Q: What does WC give for Cs2LiInI4 (space group P2/m)?
A: The calculated minimum vertical band gap is 2.765 eV.

Task: estimate the HSE06 result for BaRh3B2 (space group P6/mmm) (+2% biaxial strain in the (0001) plane, other dimensions held).
Answer: calculated energy gap 0.00 eV

Task: estimate the r2SCAN result for LaAgGa6 (space group P4/mmm).
Answer: cell parameter a 4.542 Å, c-axis length 7.663 Å, theoretical density 6.986 g/cc and mean nearest-neighbor separation 2.660 Å

Q: What does PBEsol+DMFT give for A15 Mo3Pt (space group Pm-3n, cubic)?
A: The long-time d-shell moment in the paramagnet (maximum over sites) is 0.103 Bohr magnetons, the maximum instantaneous local moment of a d shell is 1.779 Bohr magnetons and the quasiparticle mass enhancement is 1.123.

Q: What does MACE-MPA-0 (machine-learned potential) give for YAl2 (space group P6/mmm) (+2% biaxial strain in the (0001) plane, other dimensions held)?
A: The total energy per atom referenced to zero strain is 9.911 meV/atom and the average in-plane stress (tensile positive) is 3.627 GPa.

Q: What does HSE06 give for Lu3GeS2 (space group P-3m1) (on the lattice of Sc3GeS2)?
A: The calculated energy gap is 0.00 eV.

Q: What does evGW0@r²SCAN give for CdCN2 (space group R-3m) (-0.5% biaxial strain in the (0001) plane)?
A: The calculated minimum vertical band gap is 4.117 eV.

Task: estimate the PET-OMAD-S (machine-learned potential) result for AuInMg (space group F-43m, cubic).
Answer: atomic volume 22.2 Å³/atom

Task: estimate the HSE06 result for NbPdS2 (space group R-3m).
Answer: N(E) within ~0.2 eV of EF 0.229 states/eV per atom and Fermi velocity averaged over the Fermi surface 5.643 10⁵ m/s

Task: estimate the PBEsol result for Mg4CdZnO6 (space group P-3m1) (-2.4% uniaxial strain along [0001]) (remark: doubtful: the k-mesh, or the interpolation on it, may be too coarse).
Answer: phonon thermal conductivity along the c-axis at 300 K 6.750 W/(m K)

Task: estimate the MACE-MPA-0 (machine-learned potential) result for CrPdPt2 (space group P4/mmm, tetragonal).
Answer: frequency of the lowest Γ-point optical mode (negative values denote imaginary frequencies) 111.9 cm⁻¹

Task: estimate the PBEsol result for CHf3N3Ta (space group P3m1, trigonal).
Answer: C33 576.2 GPa, C44 126.3 GPa, Poisson's ratio from the Hill-averaged bulk and shear moduli 0.253, vL (polycrystal) 6.001 km/s, vt (polycrystal) 3.450 km/s and θD^el 507.8 K

Task: estimate the r2SCAN result for Cu4IrPd3 (space group P4/mmm, tetragonal).
Answer: atomic volume 13.2 Å³/atom

Task: estimate the r²SCAN+D3(BJ) result for Ca2Rh3Sb (space group R-3m).
Answer: formation energy from the elements -0.71 eV atom⁻¹

Task: estimate the r2SCAN result for Al2As3In4P3 (space group P3m1, trigonal) (at a pressure of 4 GPa).
Answer: atomic volume 23.9 Å³/atom

Task: estimate the r2SCAN result for Pb3Si2 (space group R-3m, rhombohedral) (in the Sn3Si2 lattice).
Answer: N(E) within ~0.2 eV of EF 0.115 states/eV per atom

Task: estimate the HISS result for Ca2Mg3Pd2 (space group C2/m, monoclinic).
Answer: calculated energy gap 0.00 eV

Q: What does r2SCAN give for chalcopyrite CdGeAs2 (space group I-42d) (+2.4% shear strain between [001] and [110])?
A: The frequency of the lowest Γ-point optical mode (negative values denote imaginary frequencies) is 46.60 cm⁻¹.

Task: estimate the vdW-DF result for CuHg2InTe4 (space group Cm, monoclinic) ((010) biaxial strain, ε∥ = +3.6%, ε⊥ = 0).
Answer: total energy per atom referenced to zero strain 20.29 meV/atom and average in-plane stress (tensile positive) 2.268 GPa

Task: estimate the r²SCAN+D3(BJ) result for Cl4Ir4OS3 (space group P3m1, trigonal).
Answer: formation energy from the elements -0.54 eV atom⁻¹

Task: estimate the HSE12s result for CoNiZnGe (space group I-4m2).
Answer: N(E) within ~0.2 eV of EF 0.238 states/eV per atom and Fermi velocity averaged over the Fermi surface 8.642 10⁵ m/s

Q: What does r2SCAN give for Cl6HfMn (space group R-3, rhombohedral)?
A: The atomic volume is 24.4 Å³/atom.

Q: What does HSEsol give for Cu2Ni (space group I4/mmm, tetragonal)?
A: The N(E) within ~0.2 eV of EF is 0.380 states/eV per atom and the Fermi velocity averaged over the Fermi surface is 7.633 10⁵ m/s.

Q: What does HSE06 give for tricopper arsenide (space group Pm-3m, cubic)?
A: The calculated energy gap is 1.57 eV.